r²SCAN run on K3ZnF6 (space group P-1), +1.5% biaxial strain in the (001) plane finished: maximum first-shell bond length around fluorine = 1.953 Å, lattice strain perpendicular to the (001) planes = -2.224 %
r²SCAN run on Rb4I3BrF4 (space group #38), +1.5% uniaxial strain along [001] finished: maximum first-shell bond length around fluorine = 2.938 Å, average lateral strain = -0.399 %
r²SCAN run on SnCa3F2 (space group #63) finished: maximum first-shell bond length around fluorine = 2.300 Å
r2SCAN+D3(BJ) run on C2F6S (space group #11), at 2 GPa finished: maximum first-shell bond length around fluorine = 1.567 Å, volumetric strain = -11.54 %
rVV10 run on IF3 (space group #36), at 4 GPa finished: maximum first-shell bond length around fluorine = 2.487 Å, volumetric strain = -12.33 %
HSE run on RhLiF4 (space group #65), +1.2% uniaxial strain along [010] finished: maximum first-shell bond length around fluorine = 2.280 Å, average lateral strain = -0.115 %
r²SCAN run on Ca5B3O9F (space group #8), +1.5% uniaxial strain along [010] finished: maximum first-shell bond length around fluorine = 2.462 Å, average lateral strain = -0.387 %
r2SCAN+D3(BJ) run on LiSO3F (space group #12), -0.75% biaxial strain in the (001) plane finished: maximum first-shell bond length around fluorine = 1.570 Å, lattice strain perpendicular to the (001) planes = 0.436 %
r2SCAN+D3(BJ) run on BF2 (space group P21/c), at 2 GPa finished: maximum first-shell bond length around fluorine = 1.327 Å, volumetric strain = -10.95 %